crystal & symmetry & method & result \\
\hline
La5Ge6 & Cmmm, orthorhombic & DFT (r2SCAN) & shear modulus 35.7 GPa; Young's modulus 91 GPa \\
Ca3AlSb3 & Pnma & diffusion Monte Carlo on cohesion (with LDA's fixed nodes, against r²SCAN) & correction by diffusion Monte Carlo to the cohesive energy -0.16 eV per atom \\